Compound	System	Functional	Mean bond length from Ag to the ligand's O [Å]	Mean bond length from Ag to water [Å]	Number of hydrogen bonds donated to the outer waters	Number of hydrogen bonds accepted from the outer waters
aqueous [Ag(NO₃)₂(H₂O)₂]⁻ ion	roughly seesaw, singlet, ligand bound by 2 O; ligand, in any protonation state: nitrate	B3LYP-D4/C-PCM with 12 explicit outer waters	2.458	2.357	2	8